MoW3S4Te4 in Pm, no. 6 | r2SCAN+D3(BJ) | average distance d_avg from Te to the 3 nearest atoms: 2.707 Å